First-principles data

Calculations on HfCl4 adsorbed on a full inhibitor layer of methanesulfonic acid (bound by MeSO3H + OH* → CH3SO3* + H2O; 3.4 per nm²) on amorphous SiO2 with 4.1 OH per nm² (1.45 nm² cell) with transition-state theory on r2SCAN+rVV10 (remark: not checked against measurements; one patch of a glass that a learned potential made; the slab has a lower form; with estimated vibrations) yield an Arrhenius activation energy of molecular desorption at 250 °C of 1.29 eV, a log10 of the prefactor of molecular desorption in s⁻¹ at 250 °C of 18.7, a log10(k_des/s⁻¹) for molecular desorption at 150 °C of 3.4, a log10(k_des/s⁻¹) for molecular desorption at 250 °C of 6.3 and a log10(k_des/s⁻¹) for molecular desorption at 350 °C of 8.3.
Calculations on PH3 adsorbed on amorphous HfO2 surface with an OH density of 6.7 nm⁻² (1.19 nm² cell) with transition-state theory on r2SCAN+rVV10 (remark: not checked against measurements; one patch of a glass that a learned potential made) yield an Arrhenius activation energy of molecular desorption at 250 °C of 0.47 eV, a log10 of the prefactor of molecular desorption in s⁻¹ at 250 °C of 14.9, a log10(k_des/s⁻¹) for molecular desorption at 150 °C of 9.3, a log10(k_des/s⁻¹) for molecular desorption at 250 °C of 10.4, a log10(k_des/s⁻¹) for molecular desorption at 350 °C of 11.1 and a log10(k_des/s⁻¹) for molecular desorption at 450 °C of 11.6.